## Li8SiGeO8 (Amm2)
PBEsol+U results
average electron effective mass: 0.62 m0

## SnSi5C6 (P3m1, #156), -1.5% (0001) biaxial strain
PBE results
average electron effective mass: 0.43 m0

## W3MoS8 (P-6m2), +1.5% biaxial strain in the (0001) plane
GFN1-xTB (tight binding) results
average electron effective mass: 0.82 m0

## Ga2Ge2O7 (C2/c, #15)
PBE results
average electron effective mass: 0.29 m0

## alpha-V2O5 (Pmmn), -1.5% biaxial strain in the (100) plane
PBE results
average electron effective mass: 2.90 m0

## Ge2BiScS5 (P3m1, #156)
LDA results
average electron effective mass: 0.71 m0

## ScLaO3 (C2/m, #12), -1% (100) biaxial strain
r2SCAN results
average electron effective mass: 1.03 m0

## chalcopyrite ZnGeP2 (I-42d), +1.5% uniaxial strain along [001]
optB88-vdW results
average electron effective mass: 0.08 m0

## PbCsBrCl2 perovskite (P4/mmm, #123), -3% (100) biaxial strain
GLLB-SC results
remark: doubtful: the result may have an error that comes from the set-up or the analysis
average electron effective mass: 0.26 m0

## Al4GaBN6 (Cm, #8), under an applied pressure of 6 GPa
PBE+D3 results
average electron effective mass: 0.37 m0

## InBAsSb (P3m1, #156)
r2SCAN results
remark: doubtful: the gap is so narrow that the bands may be inverted
average electron effective mass: 0.08 m0

## TiSiO4 (P21, #4)
rSCAN results
remark: doubtful
average electron effective mass: 2.98 m0